DFT-LDA predicts that a (11-20)-oriented ZrSiC$_{2}$ surface [R3m] (9.9 Å thick) (remark: doubtful: it includes the strain energy of another functional's geometry) has a γ$_{surf}$ of 1.51 J/m².